Formula	Symmetry	Case	Theory	Work function [eV]
CoPd3Ni3	R3m	(11-20) surface, 6.5 Å slab	r²SCAN	4.5
CuAu2Te4	C2/m	(001) surface, 12.1 Å slab	PBEsol	4.7